DFT results

- cubic PuIn2 in Fd-3m, no. 227: rMS-RPBEl spin polarization around the Fermi energy 79.85 %, largest local spin magnetic moment μ_spin 5.560 μ_B
- tetragonal Pt8Zr in I4/mmm, no. 139: PBEsol DOS within ~0.2 eV of E_F 0.911 states/eV per atom
- monoclinic Cd6S2SeTe3 in Cm, no. 8, -2% (001) biaxial strain: AM05 average electron effective mass 0.07 m_0
- tetragonal FePt2Ga in I4/mmm, no. 139: WC volume 14 A^3/atom
- K2PtCl6-type Rb2TeCl6: PBEsol static ε_r 10
- tetragonal V2FeIr9 in P4/mmm, no. 123: SevenNet-0 (machine-learned potential) (remark: not the ground state) B_0 306 GPa
- Sr2AuAsO6 in C2/m, +1.5% biaxial strain in the (010) plane, other dimensions held: r2SCAN calculated E_g^dir 1.854 eV
- cubic CaPtSn in P213, no. 198, in the unit cell of SrPtSn: SG4 calculated VBM–CBM gap 0.0 eV
- monoclinic PtAuIn3 in P2/m, no. 10: MACE-MPA-0 (machine-learned potential) G_Hill 19.82 GPa, Young's modulus (Voigt–Reuss–Hill average) 54.60 GPa, Poisson's ratio from the Hill-averaged bulk and shear moduli 0.377, longitudinal sound velocity v_l (polycrystalline) 3.000 km/s, polycrystalline shear wave velocity 1.331 km/s, Debye temperature Θ_D from the average sound velocity 159.9 K
- orthorhombic Mn5Ga6 in Immm, no. 71: TASK net magnetization 1.5 μB per atom
- orthorhombic TiWPt2Al4 in Pmm2, no. 25: rMS-RPBEl (remark: doubtful: it includes the strain energy of another functional's geometry) enthalpy of formation -0.5 eV per atom
- triclinic C4N5Se3 in P-1, no. 2, +2% (001) biaxial strain: r2SCAN+D3(BJ) maximum first-shell bond length around carbon 1.463 Å, ε_⊥ (normal to the (001) plane) -1.325 %